Calculated properties

## OH/4H-SiC(0001) (one OH on every first-layer Si), reaction O-H* + Ru(PhEt)(Et-chd) → O-Ru(Et-chd)(PhEt·H)* (Ru(PhEt)(Et-chd) = (1-ethyl-1,4-cyclohexadiene)(ethylbenzene)ruthenium), slab cell with a surface area of 0.98 nm²
r2SCAN+rVV10 results
remark: on the hexagonally stacked one of this polytype's two terraces
H-C distance of the bond formed in the reaction, in the product geometry: 1.09 Å
Ru-O distance of the bond formed in the reaction, in the product geometry: 2.25 Å

## (2×1)-reconstructed Si₀.₅Ge₀.₅(100) with each dimer atom capped by one H, reaction GeCl4 → GeCl3* + Cl*, 1.22 nm² supercell, gas pressure 10 Pa
transition-state theory on HSE06-D3(BJ)//r2SCAN+rVV10 results
remark: r2SCAN+rVV10 missed its lab check on sticking probabilities; one random arrangement of the alloy; other bonds change too; with estimated vibrations
log10 of the first-order rate constant for reaction of the adsorbed species, in s⁻¹, at 250 °C: -3.0

## amorphous-like RuO₂ layer on Ru(0001) with 3.8 surface OH per nm² (modelling Ru's native oxide), HfCl4 adsorbed on a full inhibitor layer of pyridine (bound by pyridine → pyridine*; 1.9 per nm²), less one molecule per cell,, slab cell with a surface area of 1.57 nm²
rev-vdW-DF2//r2SCAN+rVV10 results
remark: not checked against measurements; a better pose may have been missed; its electronic state is in doubt; one patch of a glass that a learned potential made
molecular ΔE_ads (negative for binding): -2.31 eV

## amorphous HfO₂ with 6.7 OH per 100 Å² of surface, reaction [C3H3N2]H* + Hf(NMe2)4 → [C3H3N2]Hf(NMe2)3* + HNMe2 (Hf(NMe2)4 = tetrakis(dimethylamido)hafnium) at a full inhibitor layer of imidazole (bound by imidazole + OH* → C3H3N2* + H2O; 3.3 per nm²), less one molecule per cell,, 1.19 nm² supercell, gas pressure 10 Pa
transition-state theory on rev-vdW-DF2//r2SCAN+rVV10 results
remark: not checked against measurements; an unconfirmed saddle; one patch of a glass that a learned potential made; other bonds change too; with estimated vibrations
log10 of the site-normalised net rate (s⁻¹) at 150 °C, parallel reactions not considered: 4.1
log10 of the site-normalised net rate (s⁻¹) at 250 °C, parallel reactions not considered: 4.1
log10 of the site-normalised net rate (s⁻¹) at 350 °C, parallel reactions not considered: 3.8

## clean tungsten (110) surface, (cyclopentadienyl)tris(dimethylamido)hafnium adsorbed on a full inhibitor layer of butanethiol (bound by BuSH → C4H9S* + ½ H2; 6.1 per nm²), less one molecule per cell,, slab cell with a surface area of 1.48 nm²
transition-state theory on r2SCAN+rVV10 results
remark: not checked against measurements; the reference layer relaxed to a lower form; with estimated vibrations
log10 of the rate constant for non-dissociative desorption in s⁻¹ at 150 °C: 12.8

## clean TiN(100), dicobalt hexacarbonyl tert-butylacetylene adsorbed on a full inhibitor layer of butanethiol (bound by BuSH → C4H9S* + ½ H2; 5.6 per nm²), less one molecule per cell,, slab cell with a surface area of 1.78 nm²
r2SCAN+rVV10 results
remark: not checked against measurements; its electronic state is in doubt; the reference layer relaxed to a lower form
molecular ΔE_ads (negative for binding): -0.61 eV

## bare cubic TaN(100), distorted, reaction [C5H4N]* + MoCl5 → Cl* + [C5H4N]MoCl4* at a full inhibitor layer of pyridine (bound by pyridine → C5H4N* + ½ H2; 5.2 per nm²), 1.54 nm² supercell, gas pressure 10 Pa
transition-state theory on r2SCAN+rVV10 results
remark: not checked against measurements; a structure isn't fully relaxed; each molecule is taken to wait as the bound ion; from a constrained structure, not a true saddle; the adsorbed precursor is ionized, so this holds only at about one per cell; the ideal slab's distortion is peculiar to this cell; the reference layer relaxed to a lower form; with estimated vibrations
log10 of the prefactor of the reaction from the adsorbed state in s⁻¹ at 400 °C: 10.4
log10 of the first-order rate constant for reaction of the adsorbed species, in s⁻¹, at 400 °C: -27.1

## clean CoSi₂(111) surface with Si-Co-Si trilayer termination, reaction MoCl5 → MoCl4* + Cl*, 1.10 nm² supercell, gas pressure 10 Pa
transition-state theory on rev-vdW-DF2//r2SCAN+rVV10 results
remark: this method missed its lab check on sticking probabilities; a lower, reacted state exists
Arrhenius E_a of the reaction from the adsorbed state at 250 °C: 0.06 eV
log10 of the first-order rate constant for reaction of the adsorbed species, in s⁻¹, at 250 °C: 11.9
log10 of the rate constant of the reverse reaction in s⁻¹ at 250 °C: 10.0
log10 of the forward turnover frequency in s⁻¹ at 250 °C, neglecting the reverse reaction: 4.1

## (0001) face of beta-Si₃N₄ with a mixed termination of 6.0 Cl and 6.0 NH per square nanometre, reaction Cl* + HfCp(NMe2)3 → NMe2* + Hf(C5H5)Cl(NMe2)2 (HfCp(NMe2)3 = (cyclopentadienyl)tris(dimethylamido)hafnium), 1.50 nm² supercell, gas pressure 10 Pa
transition-state theory on r2SCAN+rVV10 results
remark: this method missed its lab check on sticking probabilities
Arrhenius E_a of the reaction from the adsorbed state at 250 °C: 2.75 eV
log10 of the prefactor of the reaction from the adsorbed state in s⁻¹ at 250 °C: 8.5
log10 of the first-order rate constant for reaction of the adsorbed species, in s⁻¹, at 250 °C: -18.0
log10 of the rate constant of the reverse reaction in s⁻¹ at 250 °C: -23.4
base-10 logarithm of the reactive sticking coefficient, 250 °C: -31.8

## clean molybdenum (110) surface, reaction MoCl5 → MoCl4* + Cl* at a full inhibitor layer of butyltrihydroxysilane (bound by Si(nBu)(OH)3 → SiC4H11O3* + ½ H2; 5.2 per nm²), less one molecule per cell,, 1.54 nm² supercell, gas pressure 10 Pa
transition-state theory on r2SCAN+rVV10 results
remark: not checked against measurements; each molecule is taken to wait as the bound ion; from a constrained structure, not a true saddle; the adsorbed precursor is ionized, so this holds only at about one per cell; the reference layer relaxed to a lower form; the top is only an upper limit; the top may be a constrained point on the way into the layer; with estimated vibrations
Arrhenius E_a of the reaction from the adsorbed state at 400 °C: 1.18 eV
log10 of the prefactor of the reaction from the adsorbed state in s⁻¹ at 400 °C: 12.0
log10 of the first-order rate constant for reaction of the adsorbed species, in s⁻¹, at 400 °C: 3.1
log10 of the forward turnover frequency in s⁻¹ at 400 °C, neglecting the reverse reaction: 3.1

## hydroxylated monoclinic ZrO₂ (1̄11) surface with a bridging OH density of 4.5 nm⁻², reaction O-H* + Ru(cymene)(chd) → O-Ru(cymene)(chd·H)* (Ru(cymene)(chd) = (1,3-cyclohexadiene)(p-cymene)ruthenium), slab cell with a surface area of 1.33 nm²
ωB97M-V//r2SCAN+rVV10 results
remark: not checked against measurements
energy of the adsorbed products relative to the separated reactants: -0.29 eV

## clean platinum (111) surface, reaction Ru(tmm)(CO)3 → Ru(tmm)(CO)2* + CO* (Ru(tmm)(CO)3 = tricarbonyl(trimethylenemethane)ruthenium) at a full inhibitor layer of butylphosphonic acid (bound by BuPO3H2 → PC4H10O3* + ½ H2; 4.8 per nm²), 1.67 nm² supercell, gas pressure 10 Pa
transition-state theory on optB88-vdW//r2SCAN+rVV10 results
remark: not checked against measurements; from a constrained structure, not a true saddle; the final products' energy is unknown; the inhibitors move aside, over an unknown barrier; with estimated vibrations
log10 of the site-normalised net rate (s⁻¹) at 150 °C, parallel reactions not considered: -38.1
log10 of the site-normalised net rate (s⁻¹) at 250 °C, parallel reactions not considered: -31.2
log10 of the site-normalised net rate (s⁻¹) at 350 °C, parallel reactions not considered: -26.5

## amorphous Al₂O₃ with 7.2 OH per 100 Å² of surface, MoO2Cl2 adsorbed on a full inhibitor layer of butylsilane (bound by SiH3(nBu) + H* → SiC4H11* + H2; 2.7 per nm²), less one molecule per cell,, 1.11 nm² supercell, gas pressure 10 Pa
transition-state theory on ωB97M-V//r2SCAN+rVV10 results
remark: not checked against measurements; one patch of a glass that a learned potential made; the slab has a lower form; with estimated vibrations
log10 of the fractional coverage of physisorbed or chemisorbed intact molecules in equilibrium with the gas at 400 °C, not counting reactions: -8.5

## H/Ge(100)-(2×1) at one H per dimer atom, tricarbonyl(trimethylenemethane)ruthenium adsorbed, slab cell with a surface area of 1.28 nm²
rev-vdW-DF2//r2SCAN+rVV10 results
remark: not checked against measurements
molecular ΔE_ads (negative for binding): -0.35 eV

## amorphous MoO₃ surface bearing 4.1 OH groups per square nanometer, a model of the native oxide on Mo metal, H2O adsorbed on a full inhibitor layer of 3-hexyne (bound by hexyne + H* → C6H11*; 2.7 per nm²), slab cell with a surface area of 1.46 nm²
r2SCAN+rVV10 results
remark: one patch of a glass that a learned potential made
shortest adsorbate–surface O–Mo distance (O of the adsorbate, Mo of the surface): 2.33 Å
shortest adsorbate–surface H–O distance (H of the adsorbate, O of the surface): 1.82 Å
total Bader charge of the adsorbed molecule: 0.05 e

## bare W-terminated (0001) WC, reaction C4H12NSi* → CH3* + C3H9NSi* at a full inhibitor layer of (dimethylamino)trimethylsilane (bound by SiMe3(NMe2) → SiC4H12N* + CH3*; 1.1 per nm²), slab cell with a surface area of 0.88 nm²
optB88-vdW//r2SCAN+rVV10 results
remark: r2SCAN+rVV10 missed its lab check on layers' densities and losses; the products may lie far above their lowest places
energy of reaction to the adsorbed products: -0.05 eV

## hydroxylated hexagonal La₂O₃(0001) (10.0 OH/nm²), reaction O-H* + Hf(NMe2)4 → O-Hf(NMe2)3* + HNMe2 (Hf(NMe2)4 = tetrakis(dimethylamido)hafnium) at a full inhibitor layer of aniline (bound by aniline + OH* → C6H6N* + H2O; 3.3 per nm²), less one molecule per cell,, slab cell with a surface area of 1.20 nm²
r2SCAN+rVV10 results
remark: the slab has a lower form; the surface has many forms, and lower ones may exist
Bader net atomic charge of the reacting O at the saddle point: -1.35 e
Bader net atomic charge of the reacting H at the saddle point: 0.52 e
Bader net atomic charge of the reacting Hf at the saddle point: 2.46 e
Bader net atomic charge of the reacting N at the saddle point: -1.24 e

## α-cristobalite SiO2(101) with 4.9 Cl per nm², reaction RuCp2 → Ru(C5H5)* + C5H5* (opening one of the surface's Si-O bonds; RuCp2 = bis(cyclopentadienyl)ruthenium), 1.63 nm² cell, gas at 10 Pa
transition-state theory on ωB97M-V//r2SCAN+rVV10 results
remark: r2SCAN+rVV10 missed its lab check on sticking probabilities; other bonds change too; the product can fall back, so it assumes a further step that takes 1 s; with estimated vibrations
log10 of the site-normalised net rate (s⁻¹) at 150 °C, parallel reactions not considered: -74.8
log10 of the site-normalised net rate (s⁻¹) at 250 °C, parallel reactions not considered: -62.8
log10 of the site-normalised net rate (s⁻¹) at 350 °C, parallel reactions not considered: -54.7
log10 of the site-normalised net rate (s⁻¹) at 450 °C, parallel reactions not considered: -48.8

## amorphous InGaZnO₄ with 6.9 OH per 100 Å² of surface, reaction [C6H6N]* + Ru(tmm)(CO)3 → [C6H6N]Ru(tmm)(CO)2* + CO (Ru(tmm)(CO)3 = tricarbonyl(trimethylenemethane)ruthenium) at a full inhibitor layer of aniline (bound by aniline + OH* → C6H6N* + H2O; 4.3 per nm²), less one molecule per cell,, slab cell with a surface area of 1.16 nm²
r2SCAN+rVV10 results
remark: a spectator ligand has slipped on or left its metal; one patch of a glass that a learned potential made; the slab has a lower form
transition-state Ru–N distance (reacting atoms): 2.39 Å
transition-state Ru–C distance (reacting atoms): 3.12 Å

## clean copper (111) surface, bis(ethylcyclopentadienyl)ruthenium adsorbed on a full inhibitor layer of thiophene (bound by thiophene → C4H3S* + ½ H2; 4.7 per nm²), slab cell with a surface area of 1.48 nm²
rev-vdW-DF2//r2SCAN+rVV10 results
remark: not checked against measurements
molecular ΔE_ads (negative for binding): -0.66 eV

## clean ruthenium (0001) surface, reaction 2 PC8H18O3* → P2C16H34O5* + H2O* at a full inhibitor layer of octylphosphonic acid (bound by OctPO3H2 → PC8H18O3* + ½ H2; 5.7 per nm²), slab cell with a surface area of 1.57 nm²
r2SCAN+rVV10 results
remark: this method missed its lab check on layers' densities and losses; the reference surface relaxed to a lower form
E_a: 1.99 eV

## clean NiAl(110), MoOCl4 adsorbed, slab cell with a surface area of 0.92 nm²
r2SCAN+rVV10 results
shortest adsorbate–surface O–Al distance (O of the adsorbate, Al of the surface): 1.83 Å
shortest adsorbate–surface Cl–Al distance (Cl of the adsorbate, Al of the surface): 2.25 Å
shortest adsorbate–surface Mo–Ni distance (Mo of the adsorbate, Ni of the surface): 2.59 Å
relative lengthening of the molecule's most elongated Mo-Cl bond upon adsorption: 18 %
total Bader charge of the adsorbed molecule: -2.04 e

## hydroxylated wurtzite ZnO(0001), with 5.6 bridging OH per nm², reaction O-H* + Hf(NMe2)4 → O-Hf(NMe2)3* + HNMe2 (Hf(NMe2)4 = tetrakis(dimethylamido)hafnium) at a full inhibitor layer of aniline (bound by aniline + OH* → C6H6N* + H2O; 4.9 per nm²), less one molecule per cell,, 1.44 nm² cell
r2SCAN+rVV10 results
remark: not checked against measurements; from a constrained structure, not a true saddle; its electronic state is in doubt; the polar slab has an unscreened field
transition-state level, with the zero of energy at the separated reactants: 3.05 eV
reaction barrier from the adsorbed state: 3.74 eV
change in transition-state energy on inhibition, inhibited minus uninhibited, most favourable site on each surface: 6.07 eV

## pristine NiSi(010) in the Pnma setting, where b is the smallest lattice parameter, reaction [C6H5N]H* + Hf(NMe2)4 → [C6H5N]Hf(NMe2)3* + HNMe2 (Hf(NMe2)4 = tetrakis(dimethylamido)hafnium) at a full inhibitor layer of aniline (bound by aniline → C6H6N* + H*; 2.7 per nm²), slab cell with a surface area of 1.13 nm²
rev-vdW-DF2//r2SCAN+rVV10 results
remark: not checked against measurements; other bonds change too; the slab has a lower form
energy of the adsorbed products relative to the separated reactants: -0.45 eV
ΔE_r for non-interacting reactants going to non-interacting products: 0.29 eV

## Si(100)-(2×1), with one H on each dimer atom, carrying the product of Mo(MeCp)(CO)2(NO) → Mo(MeCp)(CO)(NO)* + CO, H2 adsorbed, slab cell with a surface area of 1.18 nm²
HSE06-D3(BJ)//r2SCAN+rVV10 results
remark: not checked against measurements
molecular ΔE_ads (negative for binding): -0.08 eV

## amorphous TiO₂ with adsorbed O-Ru(C₆H₆)(chd·H)* (OH density 4.1 per nm²) from the addition of Ru(C₆H₆)(chd) to O-H* with no gas-phase byproduct, reaction Ru(C6H6)(chd·H)* + H2 → RuH(C6H6)(chd·H)* + H* (with that H on an atom that held the fragment), 1.46 nm² supercell, gas pressure 10 Pa
transition-state theory on optB88-vdW//r2SCAN+rVV10 results
remark: not checked against measurements; a lower path may exist; one patch of a glass that a learned potential made; with estimated vibrations
log10 of the first-order rate constant for reaction of the adsorbed species, in s⁻¹, at 250 °C: 1.7

## amorphous Ta2O5 with 4.7 OH per nm², carrying the product of O-H* + Ru(acac)2(CO)2 → O-Ru(acac)(CO)2* + Hacac, reaction Ru(acac)(CO)2* + H2 → RuH(CO)2* + Hacac, 1.27 nm² supercell, gas pressure 10 Pa
transition-state theory on ωB97M-V//r2SCAN+rVV10 results
remark: not checked against measurements; a lower path may exist; one patch of a glass that a learned potential made; the precursor's own reaction is doubtful; the reference surface relaxed to a lower form; the slab has a lower form
log10 of the site-normalised net rate (s⁻¹) at 150 °C, parallel reactions not considered: -16.1
log10 of the site-normalised net rate (s⁻¹) at 250 °C, parallel reactions not considered: -12.4
log10 of the site-normalised net rate (s⁻¹) at 350 °C, parallel reactions not considered: -9.9
log10 of the site-normalised net rate (s⁻¹) at 450 °C, parallel reactions not considered: -8.1

## wurtzite CoO(0001) with 5.7 bridging OH per nm² (a model of cobalt's native oxide), reaction O-H* + Ru(tmm)(CO)3 → O-Ru(CO)3(tmm·H)* (Ru(tmm)(CO)3 = tricarbonyl(trimethylenemethane)ruthenium) at a full inhibitor layer of butylphosphonic acid (bound by BuPO3H2 → PC4H10O3* + H*; 2.8 per nm²), 1.40 nm² cell
HSE06-D3(BJ)//r2SCAN+rVV10 results
remark: not checked against measurements; a product has no bond to the surface, and might desorb; a surface atom is drawn up, over an unknown barrier; other bonds change too
energy of the adsorbed products relative to the separated reactants: -0.15 eV

## Si0.5Ge0.5(100), with OH on each dimer's Si and H on its Ge, on alternate sides of the row versus amorphous SiO2 with 4.1 OH per nm², initial uptake of tricarbonyl(trimethylenemethane)ruthenium with no inhibitor, precursor supplied at 10 Pa
transition-state theory on HSE06-D3(BJ)//r2SCAN+rVV10 (no better than guessing on published processes) results
remark: r2SCAN+rVV10 missed its lab check on sticking probabilities; first steps on ideal surfaces, not a film's selectivity; one patch of a glass that a learned potential made; the reference surface relaxed to a lower form; the slab has a lower form; this approach missed its lab check on selectivity; uptake on hydroxylated SiGe is rough
decadic logarithm of the precursor uptake rate on hydroxylated SiGe divided by that on SiO₂ at 150 °C: -4.7